DFT-PBE run on Ni2GeSi(010) surface in P21/m, 5.1 Å film finished: average distance from each atom to its closest neighbor = 2.279 Å, separation of the film's two opposite outermost atomic planes = 3.418 Å, shortest nearest-neighbor distance = 2.251 Å
DFT-PBEsol run on 15R-ZnS(11-20) surface, 7.6 Å film finished: average distance from each atom to its closest neighbor = 2.260 Å, separation of the film's two opposite outermost atomic planes = 6.025 Å, shortest nearest-neighbor distance = 2.236 Å
DFT-PBEsol run on ZrTiN2(11-20) surface in P-6m2, 6.1 Å film finished: average distance from each atom to its closest neighbor = 2.035 Å, separation of the film's two opposite outermost atomic planes = 4.691 Å, shortest nearest-neighbor distance = 1.962 Å
DFT (r2SCAN) run on Th2Al(101) surface in I4/mcm, 9.0 Å film finished: average distance from each atom to its closest neighbor = 3.060 Å, separation of the film's two opposite outermost atomic planes = 7.375 Å, shortest nearest-neighbor distance = 2.845 Å
DFT-PBE run on Li2Ag(11-20) surface in R3m, 7.4 Å film finished: average distance from each atom to its closest neighbor = 2.684 Å, separation of the film's two opposite outermost atomic planes = 6.734 Å, shortest nearest-neighbor distance = 2.665 Å
DFT-PBEsol run on Fe2Ni3(10-11) surface in R-3m, 8.5 Å film finished: average distance from each atom to its closest neighbor = 2.398 Å, separation of the film's two opposite outermost atomic planes = 7.909 Å, shortest nearest-neighbor distance = 2.370 Å
PBE+D3(BJ) run on Bi4O4Cl3Br in Amm2, sheet, 2 layers finished: average distance from each atom to its closest neighbor = 2.578 Å, out-of-plane distance between the outermost atoms = 13.18 Å, average layer spacing d_avg = 7.646 Å
DFT-PBE run on Pt2GeSi(010) surface in Pmc21, 6.1 Å film finished: average distance from each atom to its closest neighbor = 2.388 Å, separation of the film's two opposite outermost atomic planes = 4.513 Å, shortest nearest-neighbor distance = 2.331 Å
DFT-PBE run on AlBAs2 in R3m, (11-20) surface, 5.6 Å film finished: average distance from each atom to its closest neighbor = 2.163 Å, separation of the film's two opposite outermost atomic planes = 4.506 Å, shortest nearest-neighbor distance = 2.059 Å
DFT-PBEsol run on anatase-type ZrO2(110) surface, 4.2 Å film finished: average distance from each atom to its closest neighbor = 1.960 Å, separation of the film's two opposite outermost atomic planes = 2.911 Å, shortest nearest-neighbor distance = 1.920 Å
DFT-PBEsol run on WMoN(11-20) surface in R3m, 4.3 Å film finished: average distance from each atom to its closest neighbor = 1.982 Å, separation of the film's two opposite outermost atomic planes = 3.244 Å, shortest nearest-neighbor distance = 1.937 Å
DFT-PBE run on CuAl2-type Ta2Ni in I4/mcm, (101) surface, 3.8 Å film finished: average distance from each atom to its closest neighbor = 2.520 Å, separation of the film's two opposite outermost atomic planes = 2.189 Å, shortest nearest-neighbor distance = 2.486 Å
PBE+D3(BJ) run on NiClI in R3m, sheet, 3 layers finished: average distance from each atom to its closest neighbor = 2.535 Å, out-of-plane distance between the outermost atoms = 14.97 Å, average layer spacing d_avg = 6.069 Å
DFT-PBE run on AuPdSn2(11-20) surface in P-3m1, 8.5 Å film finished: average distance from each atom to its closest neighbor = 2.747 Å, separation of the film's two opposite outermost atomic planes = 6.364 Å, shortest nearest-neighbor distance = 2.682 Å
rev-vdW-DF2 run on GeBiSbTe4 in Pm, sheet, 1 layer finished: average distance from each atom to its closest neighbor = 2.976 Å, out-of-plane distance between the outermost atoms = 11.27 Å, lattice parameter along the a axis = 4.272 Å, unit-cell parameter b = 7.399 Å
PBE+D3(BJ) run on SnPtSe4 in P2/m, sheet, 2 layers finished: average distance from each atom to its closest neighbor = 2.560 Å, out-of-plane distance between the outermost atoms = 8.434 Å, average layer spacing d_avg = 5.411 Å